| Crystal | Symmetry | Functional | Remark | Energy of mixing from VCo3 and VNi3 in the Pm-3m structure [meV/atom] |
|---|---|---|---|---|
| VCoNi2 | P4/mmm | HSE06 | doubtful: it includes the strain energy of another functional's geometry | 34.29 |